We ran DFT (PBEsol) on the Sc-Rh-In-Ga compound Sc4RhInGa2 in R-3m, #166 and found that its elastic stiffness constant C33 is 179.4 GPa, its elastic stiffness constant C44 is 29.54 GPa, its isotropic Poisson ratio (VRH) is 0.337, its polycrystalline longitudinal sound velocity is 4.816 km/s, its polycrystalline transverse sound velocity is 2.388 km/s and its Debye temperature from elastic wave velocities is 301.2 K.
We ran DFT (r2SCAN) on the magnesium platinum phosphide Mg2Pt5P2 in P4/mmm, #123 and found that its elastic stiffness constant C33 is 285.2 GPa, its elastic stiffness constant C44 is 67.68 GPa, its isotropic Poisson ratio (VRH) is 0.361, its polycrystalline longitudinal sound velocity is 4.392 km/s, its polycrystalline transverse sound velocity is 2.051 km/s and its Debye temperature from elastic wave velocities is 276.3 K.
We ran DFT (PBEsol) on PdNi3GeSi in P3m1, #156 and found that its elastic stiffness constant C33 is 253.7 GPa, its elastic stiffness constant C44 is 51.60 GPa, its isotropic Poisson ratio (VRH) is 0.371, its polycrystalline longitudinal sound velocity is 5.577 km/s, its polycrystalline transverse sound velocity is 2.525 km/s and its Debye temperature from elastic wave velocities is 371.9 K.
We ran DFT (PBEsol) on the hafnium platinum aluminum germanide Hf3PtAl3Ge2 in P-62m, #189 and found that its elastic stiffness constant C33 is 218.7 GPa, its elastic stiffness constant C44 is 69.74 GPa, its isotropic Poisson ratio (VRH) is 0.368, its polycrystalline longitudinal sound velocity is 4.311 km/s, its polycrystalline transverse sound velocity is 1.969 km/s and its Debye temperature from elastic wave velocities is 257.2 K.
When the La-Au compound LaAu4 in I4/mmm, #139 is calculated with hybrid DFT (HSE06), the elastic stiffness constant C33 is 139.6 GPa, the elastic stiffness constant C44 is 12.50 GPa, the isotropic Poisson ratio (VRH) is 0.416, the polycrystalline longitudinal sound velocity is 2.958 km/s, the polycrystalline transverse sound velocity is 1.121 km/s and the Debye temperature from elastic wave velocities is 135.5 K.
We ran DFT (LDA) on Au2Ag3 in R-3m and found that its elastic stiffness constant C33 is 239.7 GPa, its elastic stiffness constant C44 is 34.51 GPa, its isotropic Poisson ratio (VRH) is 0.398, its polycrystalline longitudinal sound velocity is 3.747 km/s, its polycrystalline transverse sound velocity is 1.540 km/s and its Debye temperature from elastic wave velocities is 204.3 K.
When the yttrium antimonide Y2Sb in P4/nmm, #129 is calculated with DFT (PBEsol), the elastic stiffness constant C33 is 156.2 GPa, the elastic stiffness constant C44 is 34.74 GPa, the isotropic Poisson ratio (VRH) is 0.256, the polycrystalline longitudinal sound velocity is 4.425 km/s, the polycrystalline transverse sound velocity is 2.533 km/s and the Debye temperature from elastic wave velocities is 278.6 K.
We ran hybrid DFT (HSE06) on Y8Ge5Sn in I-4 and found that its elastic stiffness constant C33 is 155.6 GPa, its elastic stiffness constant C44 is 38.41 GPa and its isotropic Poisson ratio (VRH) is 0.232.
We ran DFT (PBEsol) on the zirconium vanadium boride ZrV2B2 in I4/mmm, #139 and found that its elastic stiffness constant C33 is 504.8 GPa, its elastic stiffness constant C44 is 173.2 GPa and its isotropic Poisson ratio (VRH) is 0.259.
We ran DFT (PBEsol) on BaAg4Zn in P-6m2 and found that its elastic stiffness constant C33 is 118.0 GPa, its elastic stiffness constant C44 is 23.47 GPa, its isotropic Poisson ratio (VRH) is 0.340, its polycrystalline longitudinal sound velocity is 3.535 km/s, its polycrystalline transverse sound velocity is 1.739 km/s and its Debye temperature from elastic wave velocities is 209.6 K.
When the La-Y-Mg compound LaYMg6 in P4/mmm, #123 is calculated with DFT (PBEsol), the elastic stiffness constant C33 is 57.99 GPa, the elastic stiffness constant C44 is 40.54 GPa, the Γ-point frequency of the computational cell's topmost phonon branch is 238.3 cm⁻¹, the isotropic Poisson ratio (VRH) is 0.226, the polycrystalline longitudinal sound velocity is 4.939 km/s and the polycrystalline transverse sound velocity is 2.937 km/s.
We ran DFT (PBEsol) on Ca2ZnNSb in P4/mmm, #123 and found that its elastic stiffness constant C33 is 136.5 GPa, its elastic stiffness constant C44 is 60.90 GPa, its isotropic Poisson ratio (VRH) is 0.218, its polycrystalline longitudinal sound velocity is 5.319 km/s, its polycrystalline transverse sound velocity is 3.192 km/s and its Debye temperature from elastic wave velocities is 390.1 K.